Calculated properties

When neutral In_As (site 2 of 2) in monoclinic In5NP2As2 [Cm] (30-atom cell) is calculated with PBE (remark: doubtful), the net magnetic moment of the simulation cell (spin only) is 0.442 Bohr magnetons and the largest single-site spin moment (m_max) is 0.141 Bohr magnetons.
We ran PBEsol on monoclinic Co6Ru [C2/m] (remark: doubtful) and found that its cell length a is 7.864 Å, its lattice constant b is 3.495 Å and its unit cell dimension c is 5.535 Å.
We ran r2SCAN on monoclinic WMoNbZr3N6 [Cm] and found that its DOS within ~0.4 eV of EF is 0.275 states/eV per atom and its Zr3NbMo2N6–Zr3NbW2N6 mixing energy (Cm endmembers as reference) is 9.809 meV per atom.
When C14 Be2V [P63/mmc] is calculated with PET-MAD-S 1.6 (machine-learned potential), the heat of formation is -0.24 eV atom⁻¹.
We ran PBEsol on the (001) surface of trogtalite (cobalt diselenide) (5.8 Å film) and found that its largest single-site spin moment (m_max) is 0.938 Bohr magnetons.
When Ba_K in tetragonal NbKO2S [P4mm] (1 in 6) is calculated with PBE, the theoretical maximum bandgap in the neighbourhood of the Fermi energy is 1.812 eV and the theoretical E_gap (HOMO-LUMO) is 0.000 eV.
We ran PBE+D3(BJ) on 3R-NbS2 [R3m] and found that its theoretical VBM–CBM gap is 0.00 eV. In the lab, NbS2 (2H, P63/mmc) shows a band gap of 0 eV (a metal, no gap).
When TiVO4 [P-421m] is calculated with PBE, the heat of formation is -2.68 eV atom⁻¹.